Computed values

crystal  symmetry  system  functional  remark  result
CH$_{3}$CH$_{2}$O on CO-precovered Mo(110) (10.7 CO/nm²)  -  1.12 nm² cell  optB88-vdW//rev-vdW-DF2  the same calculation in rev-vdW-DF2 missed its lab check on clean surfaces  E$_{f}$ [CH$_{4}$(g)/H$_{2}$O(g)/H$_{2}$(g) reference] 0.63 eV; adsorption energy penalty vs. the clean surface (positive = weaker binding) 0.90 eV
wurtzite CdSe  P63mc  Sc on Cd's site  HSE06 + a hydrogenic model with r2SCAN's band mass  spin-orbit coupling matters here, and is left out; less sure for a partly filled d or f shell; this method missed its lab check  (+1/0) donor level above the valence band 1.57 eV; (+1/0) donor level below the conduction band 0.02 eV
reaction Hf(CH3O)(MeCp)2(CH3)(NH2)* → Hf(CH3O)(MeCp)2(CH3)(NH)* + H* on Hf/N-terminated HfN(100)  -  -  harmonic transition-state theory on optB88-vdW//rev-vdW-DF2  the same calculation in rev-vdW-DF2 missed its lab check on barriers; DFT didn't follow the whole path  log10(k$_{1}$/s⁻¹), forward step, T = 200 °C 3.1; log10(k$_{1}$/s⁻¹), forward step, T = 300 °C 4.9; log10(k$_{1}$/s⁻¹), forward step, T = 400 °C 6.1; log10 of the reverse rate coefficient in s⁻¹ per surface site at 300 °C, for unit coverages of the reacting species 1.5
Ru  P6$_{3}$/mmc  ordered alloy with Nb substituting for 1 of 16 Ru atoms, neutral Ru15Nb cell of symmetry P-6m2  DFT-r2SCAN  -  average lattice constant a (per host unit cell) 2.717 angstrom; c$_{avg}$ (host-cell basis) 4.298 angstrom
zincblende ZnTe  -  P$_{Zn}$ center, charge +1, no free-carrier scattering, 1e20 defects/cm³  PBEsol (partly with r2SCAN force constants) + T-matrix and Boltzmann transport  the same calculation in r2SCAN missed its lab check on dopants that give free carriers; the defect's scattering is probably a little low; from a small supercell, whose images affect the defect strongly  mean defect-induced phonon scattering rate at 0.5 THz 1.3 ns⁻¹; mean defect-induced phonon scattering rate at 1 THz 90 ns⁻¹; mean defect-induced phonon scattering rate at 1.5 THz 51 ns⁻¹; mean defect-induced phonon scattering rate at 2 THz 36 ns⁻¹
zincblende SiGe  F$\bar{4}$3m  C$_{Si}$–Va$_{Ge}$, an ordered alloy, net spin 1 μB at charge -1 and 0 μB at charge -2  DFT-r2SCAN  the same atoms are lower as another defect  total mass-weighted distortion ΔQ (-1/-2) 1.47 amu^½ Å; peak atomic displacement for the -1/-2 charge-state pair 0.20 angstrom
amorphous In-Zn oxide (In:Zn = 1:2)  -  In atom (bonded to 5 O; 3.77 Å from the defect) at an O vacancy holding one H (charge -1; as H on metal; the missing O was bonded to 4 Zn; nearest metals Zn at 1.8 Å, Zn at 1.8 Å, Zn at 2.0 Å, Zn at 2.1 Å and Zn at 2.9 Å)  LAK on r2SCAN geometries  such values missed their lab check, which had only other elements; a learned potential made the glass; it may ionize in a larger cell; metals trap two of the electrons, and in HSE06 such forms are almost never as stable as charge +1  C_Q (e²qQ/h) of ¹¹⁵In 192 MHz
hydroxylated α-Al2O3(0001), with 15.3 bridging OH per nm²  -  reaction O-H* + VO(OiPr)3 → O-VO(OiPr)2* + iPrOH (first ligand exchange), 1.37 nm² cell  transition-state theory on rev-vdW-DF2//r2SCAN+rVV10  r2SCAN+rVV10 missed its lab check on barriers  log10[k(100 °C)/s⁻¹], starting from the adsorbed state 0.4; log10[k(200 °C)/s⁻¹], starting from the adsorbed state 2.9; log10[k(300 °C)/s⁻¹], starting from the adsorbed state 4.6; log10[k(400 °C)/s⁻¹], starting from the adsorbed state 5.7
diamond cubic Si  Fd-3m  Au on Si's site next to Ge on Si's site, charge +1, spin 1, about Cs symmetry, nucleus: Si with 4 Si at 2.35 to 2.36 Å, 5.95 Å from the atom with the most spin, mean of 2 alike  PBEsol on HSE06 geometries  the ground state is unsure; the isotropic part lacks core polarization  Si-29 contact hyperfine constant -9.31 MHz; axial spin-dipolar term b of the ²⁹Si A-tensor (A∥ = a$_{iso}$ + 2b) -2.25 MHz
hexagonal SiC  P6$_{3}$mc  In_Si at a 90° Si-core Shockley partial on the (0001) basal plane, 4H polytype, Burgers vector 1/3⟨1-100⟩, line along ⟨11-20⟩, glide plane (0001), core structure: glide set, with the double-period reconstruction, one defect per 12.3 Å of line  HSE06 on r2SCAN geometries  the same calculation in r2SCAN missed its lab check in Si  defect–dislocation interaction energy, attraction counted as positive, Fermi energy 0.6 eV above the valence band edge 2.14 eV; defect–dislocation interaction energy, attraction counted as positive, Fermi energy 2.91 eV above the valence band edge 1.21 eV
cubic Dy$_{2}$O$_{3}$  Ia$\bar{3}$  Ni$_{i}$ center  DD-RSH-CAM  a lower state may be missing; this method missed its lab check on levels  ZPL energy for hole capture by the +1 charge state 4.79 eV; relaxation energy for hole capture in charge state +1 1.96 eV; emission peak energy for radiative hole capture in charge state +1 2.84 eV; PL FWHM (300 K, hole capture, initial charge +1) 0.83 eV
monoclinic ZrO$_{2}$  -  Mg$_{Zr}$–Ta$_{Zr}$, in its lowest form at each charge  DFT-HSE06  the supercell may bias an open shell's anisotropy; its two charges lie on unlike sites or axes; not checked against measurements  CTL (-1/-2) referenced to the valence band edge, cell volume changed hydrostatically by -1.5% 5.054 eV; CTL (-1/-2) referenced to the valence band edge, cell volume changed hydrostatically by +1.5% 4.983 eV; Fermi level above E$_{V}$ at which the stable charge state changes between -1 and -2, with -2% biaxial strain in the (001) plane 5.213 eV; Fermi level above E$_{V}$ at which the stable charge state changes between -1 and -2, with +2% biaxial strain in the (001) plane 4.860 eV; defect level E(-1/-2) − E$_{v}$, uniaxially stressed along [100] to -1% strain 5.062 eV; defect level E(-1/-2) − E$_{v}$, uniaxially stressed along [100] to +1% strain 4.956 eV
α-cristobalite SiO$_{2}$(101) slab bearing 4.9 single silanols (≡Si-OH) per square nanometer of surface  -  loss peak (mostly the O-H stretch of OH bonded to Si) in the infrared difference spectrum (after less before, reacting groups only, field normal to the surface, 20 cm-1 line width) of the step O-SiH2I* + H2O → O-SiH2(OH)* + HI (earlier: SiH2I2 binds at O-H and loses I as HI), 1.6 nm² cell  r2SCAN+rVV10  such values missed their lab check in r2SCAN+rVV10; the product may have lower forms  ω$_{harm}$ 3838 cm^-1
uncovered Ta(110) surface  -  removal of one surface atom as Ta(g), 0.92 nm² cell  RPBE//r2SCAN+rVV10  not checked against measurements; an upper bound  energy cost of removal at the easiest site found, with any ligands abstracted from the surface 8.85 eV
a-In-Zn-O (cation ratio In:Zn = 5:1)  -  In atom (bonded to 6 O; to 5 O without the defect; 3.52 Å from the defect) at interstitial H (charge -1; as a hydroxyl; nearest metals Zn at 2.3 Å, Zn at 2.6 Å, In at 2.7 Å, In at 2.7 Å and In at 3.0 Å)  DFT-r2SCAN  such values missed their lab check, which had only other elements; a learned potential made the glass; it may ionize in a larger cell; metals trap two of the electrons, and in HSE06 such forms are almost never as stable as charge +1; includes a lasting rearrangement of the glass  C_Q (e²qQ/h) of ¹¹⁵In -223 MHz; asymmetry η$_{Q}$ of the quadrupole coupling tensor 0.60
Ga_Al substitutional defect near the Al$_{2}$O$_{3}$/Al$_{0.25}$Ga$_{0.75}$N(0001) interface  -  4.8 Å into the amorphous Al2O3 from interface 1, the Ga face, (0001), of Al0.25Ga0.75N against Al2O3, at a site bonded to 4 O  DFT-HSE06  one site in one model; one charge is only metastable; the glass itself may hold the carrier; this method missed its lab check; includes rebonding  defect transition level above the valence band of Al$_{0.25}$Ga$_{0.75}$N for charge -1 → 0, without lattice relaxation after the transition 1.85 eV; structural relaxation energy after vertical charging, q = -1 to q = 0 2.34 eV; mass-weighted distortion ΔQ (0/-1) 5.1 amu^½ Å